Simulation summary

At the transition-state theory on HSE06-D3(BJ)//r2SCAN+rVV10 level, the reaction HfCp(OMe)3 → Hf(C5H5)(OMe)2* + OMe* (HfCp(OMe)3 = (cyclopentadienyl)trimethoxohafnium) on amorphous WO3, OH coverage 4.1 nm⁻² (native WOx model) (lateral cell area 1.46 nm², under 10 Pa of gas) (remark: r2SCAN+rVV10 missed its lab check on sticking probabilities; a lower path may exist; a structure isn't fully relaxed; one patch of a glass that a learned potential made; other bonds change too; the adsorbed molecule has a nearly broken bond; with estimated vibrations) shows a log10[k(250 °C)/s⁻¹] for the adsorbed precursor state reacting of 9.4. At the r2SCAN-D4/SMD//B3LYP-D4 level, the aqueous cleavage of the Al-O bond of [Al(OH)3-OSi(OH)3]⁻ (a cluster model of a silicate of Al) by water (3 further explicit waters, in pure water, hydrolysis) (remark: this method missed its lab check; the metal has fewer neighbors than in many solids, so may react far more easily than its film; the metal may hold too few waters; ωB97M-V's barriers on metals are below measured ones; forms with a further bridge, which can be much lower, were left out) shows an activation free energy at 25 °C (largest rise from the reactants or any earlier minimum) of 54.9 kJ mol⁻¹ and a log10 of the per-bond transition state theory rate in s⁻¹ at 25 °C in pure H2O of 3.2. According to rev-vdW-DF2, an adlayer of atomic Ta on Al-terminated Al3Ta(110) (1.4 nm² cell) has a WF at 0.7 per nm² of 4.09 eV, an average QTAIM (Bader) charge per adsorbate at 0.7 nm⁻² of -0.43 e, a WF at 17.2 per nm² of 4.01 eV and an average QTAIM (Bader) charge per adsorbate at 17.2 nm⁻² of -0.12 e. At the PBE0-D3(BJ)//ωB97X-D3(BJ) level, the gas-phase dissociation ZrF2(NMe2) → ZrF2 + NMe2 (remark: not checked against measurements; a ground state's spin is unsure) shows a bond dissociation energy at 0 K of 4.04 eV. At the r²SCAN level, monoclinic HfO2 (P21/c) alloyed with Gd and Nb at 6.25% and 6.25% of the metal sites, respectively (zero pressure, one Hf28Gd2Nb2O64 SQS) (remark: not checked against measurements) shows a shortest lattice parameter of the pseudocubic cell of 5.129 Å, a length of the middle pseudocubic axis of 5.199 Å and a largest pseudocubic lattice parameter of 5.310 Å. According to ωB97M-V//ωB97X-D3(BJ), Cl atom loss from gaseous InCl(PH3) to form In(PH3) (remark: not checked against measurements) has a bond dissociation energy at 0 K of 4.54 eV. According to ωB97M-V//ωB97X-D3(BJ), gaseous AlH2(SiH3) (name: dihydrido(silyl)aluminium) has a Si 3p AO contribution to the ionized MO (vertical ionization) of 42 %, a H 1s AO contribution to the ionized MO (vertical ionization) of 29 %, an Al 3p AO contribution to the ionized MO (vertical ionization) of 20 %, a fraction of the orbital vacated by vertical ionization not spanned by the occupied free-atom shells of 6 % and a root-mean-square (RMS) radius of the orbital from which the electron is removed in vertical ionization of 1.9 Å. According to r²SCAN, an O vacancy (charge +1; the missing O was bonded to 3 Ga; nearest metals Ga at 1.9 Å, Ga at 1.9 Å, Ga at 2.2 Å, Ga at 2.9 Å and Zn at 3.4 Å) in amorphous InGaZnO4 (cooled at 3 K/ps) (remark: not checked against measurements; a learned potential made the glass; this form is never the stable one in HSE06) has an RMS field spread σ_B of the whole In, Ga and H EPR hyperfine pattern about its center of gravity of 55.1 mT, an overall ESR hyperfine broadening from In, Ga and H nuclei (standard deviation σ, single dominant nucleus excluded) of 10.5 mT and a participation ratio (PR) of the spin density as a fraction of a roughly 170-atom cell of 0.048.